Computed values

| compound | space group | system | method | remark | result |
|---|---|---|---|---|---|
| Y2Co2Ga | Cmmm | (100) surface, 5.6 Å film | DFT-HSE06 | doubtful | work function φ 3.38 eV |
| indium gallium selenide InGaSe2 | No. 2 | - | HSE12s | - | hole conductivity effective mass (directional harmonic mean) 0.274 m₀ |
| Hf2PtGa2 intermetallic | No. 12 | (001)-oriented surface, film thickness 8.6 Å | DFT-HSE06 | doubtful: it includes the strain energy of another functional's geometry | surface formation energy 1.87 J m⁻² |
| GeO10Sb3Sn | No. 5 | - | SevenNet-l3i5 (machine-learned potential) | - | Debye temperature (elastic) 317.8 K |